Calculated properties

orthorhombic YSc₃InN₅ (No. 44) | MACE-MPA-0 (machine-learned potential) (remark: without LO-TO splitting) | ω_max(Γ) 588 cm^-1